Computed values

When ZrSrO$_3$ [Amm2, No. 38] is calculated with WC, the calculated smallest direct gap is 3.732 eV.